Calculated properties

Q: What does r2SCAN+rVV10 give for MgAg(110) [Pm-3m]/SrTiO3(110) [Pm-3m]?
A: The minimum distance across the interface d_min is 1.97 Å and the interface dipole (ID) is 0.27 eV.

Q: What does r2SCAN+rVV10 with dielectric-dependent hybrid r2SCAN band edges give for P-4m2 InGaSb2(112) [zincblende (110)] on I-42d CdSnAs2(110), fit 2 (remark: not checked against measurements)?
A: The valence-band offset (InGaSb2 minus CdSnAs2) is 0.62 eV and the conduction-band offset (InGaSb2 minus CdSnAs2) is 0.49 eV.

Q: What does r2SCAN+rVV10 with HSE06 band edges give for the MgGeP2(110) [I-42d]/AgAlS2(110) [I-42d] heterojunction (remark: not checked against measurements)?
A: The valence-band offset (MgGeP2 minus AgAlS2) is 0.90 eV and the conduction-band offset (MgGeP2 minus AgAlS2) is -0.20 eV.

Task: estimate the r2SCAN+rVV10 result for KInTe2(211) [I4/mcm]/ScN(100) [Fm-3m].
Answer: interfacial work of separation 0.55 J m-2, minimum distance across the interface d_min 2.25 Å and interface dipole (ID) 0.59 eV

Task: estimate the r2SCAN+rVV10 result for TaSe3(001) [P21/m]/Ga2AsP(100) [P-4m2] [zincblende (110)].
Answer: minimum distance across the interface d_min 2.32 Å and interface dipole (ID) 1.07 eV

Q: What does r2SCAN+rVV10 give for CoSn2(100) [I4/mcm]/SbI3(0001) [R-3] (remark: this method failed a lab check: work of separation)?
A: The interfacial work of separation is 0.26 J m-2.

Task: estimate the r2SCAN+rVV10 result for Ti-ended 312 MAX-type Ti3SiC2(0001) covered by Zn(0001).
Answer: interfacial work of separation 3.53 J m-2, angle of contact 0 ° and interface spacing 2.25 Å

Task: estimate the r2SCAN+rVV10 with dielectric-dependent hybrid r2SCAN band edges result for the AgAlS2(103) [I-42d]/CuInS2(103) [I-42d] heterojunction (remark: not checked against measurements).
Answer: valence-band offset (AgAlS2 minus CuInS2) -1.32 eV and conduction-band offset (AgAlS2 minus CuInS2) 1.33 eV

Task: estimate the a dielectric-dependent hybrid with spin–orbit coupling result for β-Al1.5Ga0.5O3/β-Al0.25Ga1.75O3 on β-Al1.25Ga0.75O3(−201) (remark: this method failed a lab check: barrier for holes).
Answer: valence-band offset (β-Al1.5Ga0.5O3 minus β-Al0.25Ga1.75O3) -0.381 eV

Task: estimate the DFT (r2SCAN) result for largely disordered RhTi on amorphous ZrO2 (remark: a learned potential made the glass; this method failed its lab check).
Answer: gate electrode EWF 3.701 eV

Q: What does r2SCAN+rVV10 give for Sb(0001) [R-3m]/PbS(111) [Fm-3m] (remark: this method failed a lab check: work of separation)?
A: The interfacial work of separation is 0.36 J m-2.

Task: estimate the r2SCAN+rVV10 result for bilayer SnF4.
Answer: work of adhesion 0.519 J m-2, shear-mode force constant per unit area 59.6 GPa/nm and interlayer distance between facing atomic planes 0.051 Å

Q: What does r2SCAN with hybrid band edges give for amorphous Si0.7Hf0.3O2 on 4H-SiC (remark: a learned potential made the glass)?
A: The valence-edge offset (hole barrier) is 3.17 eV.

Task: estimate the DFT (r2SCAN) result for PtSb on GaN(0001).
Answer: interface energy E_int 1.36 J m-2

Q: What does r2SCAN+rVV10 with HSE06 band edges give for the TiGe2(111) [Fddd]/LaScO3(111) [Pnma] interface (remark: this method failed a lab check: a barrier's change between two metals on one substrate)?
A: The Schottky barrier to the conduction band is 2.69 eV and the Schottky barrier to the valence band is 3.15 eV.

Q: What does r2SCAN+rVV10 give for Si3N4(10-10) [P31c]/Pb2OClF(010) [Cmme]?
A: The interfacial work of separation is 1.06 J m-2, the minimum distance across the interface d_min is 2.17 Å and the interface dipole (ID) is 1.60 eV.